Computed values

r2SCAN+D3(BJ)+SOC run on Hg5ZnS3Se3 (space group P3m1, no. 156), I atom occupying a Se lattice site (site 1 of 3), 1 in every 9 substituted (remark: doubtful: it includes the strain energy of another functional's geometry) finished: substitution energy E_sub = 0.2 eV
DFT-PBEsol run on ordered Sr0.5Ca0.5Ag (space group P4/mmm, no. 123) finished: DOS within ~0.2 eV of EF = 0.761 states/eV per atom, average electron speed at the Fermi level = 4.876 10⁵ m/s, G_Hill = 18.14 GPa, aggregate Young's modulus Y (VRH) = 46.84 GPa, c11 = 56.22 GPa, c12 = 26.21 GPa
r2SCAN+D3(BJ)-ATM run on Sr2MgBi2 (110) (space group Cmc21, no. 36), film thickness 9.4 Å finished: ionization energy = 3.1 eV
BEEF-vdW run on In2S (10-10) (space group P31m, no. 157), film thickness 17.1 Å (remark: doubtful: it includes the strain energy of another functional's geometry) finished: surface formation energy = 0.3 J m⁻²
DFT-r2SCAN run on Nb2Al3 (space group Fdd2), Zn substituting for Al (10-fold site), 1 in 18 finished: DOS within ~0.4 eV of EF = 0.487 states/eV per atom
r2SCAN+D3(BJ) run on Zr2Sn2PtS10 (space group P3m1, no. 156), neutral S-site vacancy (site 7 of 10), 45-atom supercell, referenced to the pure elements finished: formation energy E_f = 2.0 eV
DFT-r2SCAN run on Zr3Ni4Ge4 (space group Immm, no. 71) finished: average volume per atom = 15 Å³ per atom
DFT-r2SCAN run on cubic TiS2 (space group Fd-3m) finished: lattice constant a = 9.813 Å